Computed values

r2SCAN meta-GGA gives NiPt3Al4 [R3] a principal EFG component V_zz at the Pt site of -1.48 ×10²¹ V/m² and an EFG asymmetry parameter η at the Pt site of 0.35.
HSE06 with spin–orbit coupling gives p-type transport in rhombohedral Bi₂Te₃ [R-3m] a thermopower at 900 K for a doping level of 1e+18 cm⁻³ of 10 μV/K.
r2SCAN meta-GGA gives the 193Ir Mössbauer spectrum of TiIrZn3 [P21/m] an Ir quadrupole splitting of 2.38 mm/s, a principal EFG component V_zz at the Ir site of 15.3 ×10²¹ V/m² and an EFG asymmetry parameter η at the Ir site of 0.24.
r2SCAN with spin–orbit coupling gives Mo1 Rh1 V2 [Cmcm] a magnetocrystalline anisotropy constant of 0.15 MJ/m³ and a magnetic anisotropy energy (MAE) of 0.017 meV per magnetic atom.